PuSi2 (P6/mmm): calculated and measured properties

Density: calculated: DFT-r2SCAN 8.85 g/cm³ | lab: 9.18 g/cm³ (β, hexagonal β-USi2 type, X-ray density)